Simulation summary

1. cubic PbSe(111)/cubic InP(111)A interface, coincidence cell 4: r2SCAN+rVV10 with HSE06 band edges Ev(film) - Ev(substrate) 0.582 eV, Ec(film) - Ec(substrate) -0.489 eV
2. orthorhombic In4Se3(010)/tetragonal Ba2ZnN2(001) interface: r2SCAN+rVV10 with HSE06 band edges Ev(film) - Ev(substrate) -0.234 eV, Ec(film) - Ec(substrate) -0.794 eV
3. P63/mmc InGaO3(10-12) on Fm-3m BaS(100): r2SCAN+rVV10 with HSE06 band edges Ev(film) - Ev(substrate) -2.59 eV, Ec(film) - Ec(substrate) -2.36 eV
4. rhombohedral NaRhO2(10-14)/cubic SiC2N4(100) interface: r2SCAN+rVV10 with HSE06 band edges Ev(film) - Ev(substrate) 2.00 eV, Ec(film) - Ec(substrate) -0.317 eV